r²SCAN predicts that NbN [No. 189] has a density of electronic states g(E) within roughly 0.2 eV on either side of the Fermi level of 0.124 states/eV per atom.
GGA-PBE predicts that Fe3Co [Pmm2] (on the lattice of Ru3Co) has a density of electronic states g(E) within roughly 0.2 eV on either side of the Fermi level of 0.627 states/eV per atom, an average vF of 3.765 10⁵ m/s, a spin polarisation in the vicinity of the Fermi level of -38.32 % and a largest single-site spin moment (m_max) of 2.752 μB.
PBE+D3(BJ) predicts that CoVS2Se2 [No. 187] has a density of electronic states g(E) within roughly 0.2 eV on either side of the Fermi level of 0.558 states/eV per atom, a spin polarisation in the vicinity of the Fermi level of -25.57 % and a largest single-site spin moment (m_max) of 0.718 μB.
GGA-PBEsol gives B2 LiAu (+1% biaxial strain in the (111) plane) a density of electronic states g(E) within roughly 0.2 eV on either side of the Fermi level of 0.243 states/eV per atom, an average vF of 11.10 10⁵ m/s, a total energy per atom referenced to zero strain of 1.392 meV/atom and an average in-plane stress (tensile positive) of 1.482 GPa.
GGA-PBE predicts that Ti3VO6 [Pm] has a density of electronic states g(E) within roughly 0.2 eV on either side of the Fermi level of 0.412 states/eV per atom, a spin polarisation in the vicinity of the Fermi level of 2.15 % and a largest single-site spin moment (m_max) of 0.349 μB.
GGA-PBE predicts that HfTaSiGe [No. 25] has a density of electronic states g(E) within roughly 0.2 eV on either side of the Fermi level of 0.469 states/eV per atom.
WC+SOC predicts that NbCrCN [P3m1] has a density of electronic states g(E) within roughly 0.2 eV on either side of the Fermi level of 0.239 states/eV per atom and an average vF of 2.575 10⁵ m/s.
vdW-DF gives IrCo2Ni [No. 11] a density of electronic states g(E) within roughly 0.2 eV on either side of the Fermi level of 1.274 states/eV per atom, a spin polarisation in the vicinity of the Fermi level of -21.63 % and a largest single-site spin moment (m_max) of 1.627 μB.
revPBE gives NiBe [Pm-3m] a density of electronic states g(E) within roughly 0.2 eV on either side of the Fermi level of 0.507 states/eV per atom and an average vF of 4.393 10⁵ m/s.
GGA-PBEsol predicts that ZrMoCN [No. 156] (+3% uniaxial strain along [0001], other dimensions held) has a density of electronic states g(E) within roughly 0.2 eV on either side of the Fermi level of 0.669 states/eV per atom, an average vF of 3.257 10⁵ m/s, a total energy per atom referenced to zero strain of 16.02 meV/atom and a tension-positive uniaxial stress of 15.17 GPa.
r²SCAN predicts that SbGaAs2 [No. 115] has a density of electronic states g(E) within roughly 0.2 eV on either side of the Fermi level of 0.427 states/eV per atom and an average vF of 5.680 10⁵ m/s.
GGA-PBEsol predicts that AlW [No. 65] (on the lattice of TiW) has a density of electronic states g(E) within roughly 0.2 eV on either side of the Fermi level of 0.504 states/eV per atom and an average vF of 6.422 10⁵ m/s.
GGA-PBE gives L12 Nb3Si (remark: doubtful: the k-mesh, or the interpolation on it, may be too coarse) a density of electronic states g(E) within roughly 0.2 eV on either side of the Fermi level of 0.947 states/eV per atom and an average vF of 3.044 10⁵ m/s.
WC gives LaGe [No. 62] (on the lattice of LaSi) a density of electronic states g(E) within roughly 0.2 eV on either side of the Fermi level of 0.836 states/eV per atom.
GGA-PBE gives CsCl-type LiMg (at 3 GPa) a density of electronic states g(E) within roughly 0.2 eV on either side of the Fermi level of 0.399 states/eV per atom and an average vF of 9.273 10⁵ m/s.
RPBE gives Ba2CaOsO6 [Fm-3m] (at 3 GPa) a density of electronic states g(E) within roughly 0.2 eV on either side of the Fermi level of 0.466 states/eV per atom, a spin polarisation in the vicinity of the Fermi level of 79.33 % and a largest single-site spin moment (m_max) of 1.180 μB.
vdW-DF-cx gives CrFeCoNi [No. 25] a density of electronic states g(E) within roughly 0.2 eV on either side of the Fermi level of 0.953 states/eV per atom, an average vF of 2.791 10⁵ m/s, a spin polarisation in the vicinity of the Fermi level of -3.26 % and a largest single-site spin moment (m_max) of 2.157 μB.
LAK predicts that Heusler MnRu2Si [Fm-3m] (remark: not the ground state) has a density of electronic states g(E) within roughly 0.2 eV on either side of the Fermi level of 0.521 states/eV per atom, an average vF of 3.727 10⁵ m/s, a spin polarisation in the vicinity of the Fermi level of 89.32 % and a largest single-site spin moment (m_max) of 3.311 μB.
GGA-PBE gives a sheet of CoBr2 (on the lattice of CoCl2) a density of electronic states g(E) within roughly 0.2 eV on either side of the Fermi level of 1.641 states/eV per atom, a spin polarisation in the vicinity of the Fermi level of -93.79 % and a largest single-site spin moment (m_max) of 2.437 μB.
GGA-PBEsol gives InB2P2As [No. 119] (remark: doubtful) a density of electronic states g(E) within roughly 0.2 eV on either side of the Fermi level of 0.037 states/eV per atom.
GGA-PBEsol predicts that AgNiCuAl [P4mm] has a density of electronic states g(E) within roughly 0.2 eV on either side of the Fermi level of 0.388 states/eV per atom.
GGA-PBEsol predicts that γ′-TaCo3 (remark: doubtful) has a density of electronic states g(E) within roughly 0.2 eV on either side of the Fermi level of 0.913 states/eV per atom.
GFN1-xTB (tight binding) predicts that SbB3P4 [R3m] (at 3 GPa) has a density of electronic states g(E) within roughly 0.2 eV on either side of the Fermi level of 0.171 states/eV per atom.
GGA-PBE predicts that MgCuZn [No. 74] (+3% uniaxial strain along [100]) has a density of electronic states g(E) within roughly 0.2 eV on either side of the Fermi level of 0.239 states/eV per atom.
optB86b-vdW gives LiZnAuSn [No. 216] a density of electronic states g(E) within roughly 0.2 eV on either side of the Fermi level of 0.258 states/eV per atom and an average vF of 10.34 10⁵ m/s.
GGA-PBEsol predicts that HfZrTi2Si4 [No. 6] (+2.25% biaxial strain in the (010) plane, other dimensions held) has a density of electronic states g(E) within roughly 0.2 eV on either side of the Fermi level of 0.317 states/eV per atom, a total energy per atom referenced to zero strain of 16.25 meV/atom and an average in-plane stress (tensile positive) of 7.301 GPa.
GGA-PBE predicts that ordered In0.75Ga0.25 [No. 65] (at 1 GPa) has a density of electronic states g(E) within roughly 0.2 eV on either side of the Fermi level of 0.455 states/eV per atom.
optB86b-vdW gives a 2D form of Ti3SnS8 (remark: doubtful) a density of electronic states g(E) within roughly 0.2 eV on either side of the Fermi level of 0.076 states/eV per atom.
LDA (VWN) gives ordered VS0.5Se1.5 [No. 156] a density of electronic states g(E) within roughly 0.2 eV on either side of the Fermi level of 0.792 states/eV per atom, a spin polarisation in the vicinity of the Fermi level of -14.75 % and a largest single-site spin moment (m_max) of 0.475 μB.
GGA-PBEsol predicts that A15 Ta3Au (+3% biaxial strain in the (110) plane) has a density of electronic states g(E) within roughly 0.2 eV on either side of the Fermi level of 1.332 states/eV per atom and an average in-plane stress (tensile positive) of 8.454 GPa.
r²SCAN predicts that NbMo [No. 221] has a density of electronic states g(E) within roughly 0.2 eV on either side of the Fermi level of 0.561 states/eV per atom and an average vF of 8.651 10⁵ m/s.
GGA-PBEsol gives Ag5CuBi2 [No. 25] a density of electronic states g(E) within roughly 0.2 eV on either side of the Fermi level of 0.363 states/eV per atom.